Sn₃AlTa₂ (Fmm2)
functional: HSE06
remark: doubtful: the cell and its end members may not have kept one structure
energy of mixing from TaSn2 and TaAl2 in the I4/mcm structure: 43.66 meV/atom